First-principles data

Task: estimate the hybrid DFT (HSE06) result for triclinic SrGe₂O₅ in P1̄.
Answer: computed maximum bandgap in the neighbourhood of the Fermi energy 4.350 eV and computed electronic gap between occupied and empty levels 4.350 eV

Task: estimate the hybrid DFT (HSE06) result for hexagonal LaYPd₄Al₂ in P6̄m2.
Answer: density of states within about 0.4 eV of the Fermi energy 0.417 states/eV per atom

Q: What does DFT-PBEsol give for tetragonal Co₄CuGa₅(110) in P4/mmm (6.0 Å thick film)?
A: The WF is 4.86 eV.

Task: estimate the DFT-PBEsol result for monoclinic Be₂Ge₂PAs₃ in C2.
Answer: ΔE_f -0.18 eV per atom

Q: What does r2SCAN+D3(BJ) give for Ga8Te5S3 in Pm?
A: The ΔE_f is -0.53 eV per atom.

Task: estimate the hybrid DFT (HSE06) result for the point defect Mg_Hf (15-fold site) in hexagonal Hf₅Ge₃ in P6₃/mcm (1 of 20 replaced).
Answer: density of states within about 0.4 eV of the Fermi energy 0.361 states/eV per atom

Q: What does hybrid DFT (HSE06) give for the (11-20) surface of LaNiSb in P63/mmc (8.7 Å film) (remark: doubtful: this k-mesh is coarse for a metal)?
A: The ionization energy is 4.00 eV.

Q: What does hybrid DFT (HSE06) give for monoclinic Al₄C₃ (aluminium carbide) in C2/m?
A: The computed band gap is 2.17 eV.
When Al4C3 (R-3m) is measured, the band gap is 3.0 eV (approximate value).

Q: What does mBEEF give for the point defect F_O (site 1 of 3) in trigonal Ba₅Co₅O₁₄ in P3̄m1 (1 of 14 replaced)?
A: The total spin magnetic moment of the cell is 10 μB and the maximum local spin moment is 2.949 μB.

Task: estimate the mBEEF result for the (110) surface of Hg2STe in I-42d (6.6 Å film).
Answer: ionization energy 5.55 eV

Task: estimate the DFT-PBEsol result for the neutral point defect V_S (site 2 of 5) in trigonal Cd₄Zn₂S₅Te in P3m1 (relative to the pure elements, supercell of 36 atoms).
Answer: formation enthalpy 2.75 eV

Task: estimate the SCAN+rVV10 result for the neutral point defect V_Hf (9-fold site) in orthorhombic Hf₂TaMoSi₂ in Pmn2₁ (24-site supercell).
Answer: density of states within about 0.4 eV of the Fermi energy 0.455 states/eV per atom

Q: What does hybrid DFT (HSE06) give for tetragonal LaScVAsO₈ in I4̄m2?
A: The crystallographic density D_x is 4.523 g/cm^3, the average nearest-neighbor distance ⟨d_NN⟩ is 1.802 Å, the lattice parameter along the a axis is 7.143 Å, the c is 6.300 Å, the average distance from Sc to its 8 nearest neighbors is 2.312 Å and the average distance from La to its 8 nearest neighbors is 2.446 Å.

Q: What does DFT (r2SCAN) give for a neutral Ti-on-Sc antisite (next to 4 Ti and 8 Zr) in Sc2HfZr4Ti in P4/mmm (32-atom cell, from the pure elements)?
A: The formation enthalpy is 0.05 eV.

Q: What does DFT-PBEsol give for tetragonal Hf₂Si₂TeS in P4mm?
A: The enthalpy of mixing ΔH_mix from the P4/nmm end members HfSiS and HfSiTe is 35.02 meV atom⁻¹.

Q: What does DFT (LDA) give for tetragonal WPt₈ in I4/mmm?
A: The computed band gap is 0.00 eV.

Q: What does DFT (LDA) give for MnGeSe4 in P2/m?
A: The magnetic moment is 0.45 Bohr magnetons per atom.

Q: What does HSE03 give for tetragonal Ba₂IrAgN in P4/mmm?
A: The density of states within about 0.4 eV of the Fermi energy is 0.355 states/eV per atom.

Task: estimate the HSE06+D3 result for a free-standing 2D crystal of rhombohedral TiSnPtS₆ in R3 (layer count 4).
Answer: cleavage energy 0.26 J/m^2

Q: What does DFT-PBEsol give for the point defect Mn_Ti in tetragonal Ti₂MoBi in P4/mmm (1 of 16 replaced)?
A: The substitutional energy is 1.28 eV.

Q: What does DFT (r2SCAN) give for a neutral Pt-on-Si antisite (5-fold site) in BaPtSi3 in I4mm (25-atom cell, from the pure elements)?
A: The formation enthalpy is -1.20 eV.

Q: What does WC give for the point defect Cd_Ca (12-fold site) in trigonal Ca₃Pd₉B₂Sn in P3̄m1 (1 of 6 replaced) (remark: doubtful: it includes the strain energy of another functional's geometry)?
A: The substitutional energy is 1.25 eV.

Task: estimate the DD-RSH-CAM+SOC result for the neutral point defect Te_Se in orthorhombic YAgSeTe in Cmm2 (32-site supercell).
Answer: computed maximum bandgap in the neighbourhood of the Fermi energy 1.469 eV and computed electronic gap between occupied and empty levels 1.469 eV

Task: estimate the DFT (LDA) result for rhombohedral YAgAl₄Ge₂(101̄0) in R3̄m (3.6 Å thick film).
Answer: density of states within about 0.2 eV of the Fermi energy 0.591 states/eV per atom

Q: What does DFT (r2SCAN) give for a neutral B interstitial in CrB2 in P63/mmc (48-atom cell)?
A: The density of states within about 0.4 eV of the Fermi energy is 0.306 states/eV per atom.

Q: What does DFT (LDA) give for Sn6Te7S2 in P1?
A: The computed band gap is 0.00 eV.

Q: What does DFT (r2SCAN) give for hexagonal Mg₂InN(112̄0) in P6₃/mmc (8.0 Å thick film)?
A: The computed band gap is 0.00 eV.

Task: estimate the DFT (r2SCAN) result for the point defect Si_O (3-fold site) in monoclinic zirconium oxide (1 of 16 replaced).
Answer: substitutional energy 9.70 eV

Task: estimate the HSEsol result for monoclinic NbV₂Cr₂₁ in C2/m.
Answer: computed band gap 0.00 eV

Task: estimate the hybrid DFT (HSE06) result for orthorhombic Sc₃P₂(010) in Pnma (7.5 Å thick film) (remark: doubtful: it includes the strain energy of another functional's geometry).
Answer: surface formation energy 1.67 J/m^2

Task: estimate the DFT (LDA) result for monoclinic WSnS₄ in C2/m (remark: doubtful: it includes the strain energy of another functional's geometry).
Answer: ΔE_f -0.45 eV per atom

Task: estimate the r2SCANh result for Cd2Zn4S2Te3Se in Cm (remark: doubtful: it includes the strain energy of another functional's geometry).
Answer: enthalpy of mixing ΔH_mix from the P3m1 end members CdZn₂STe₂ and CdZn₂SSe₂ 5.819 meV atom⁻¹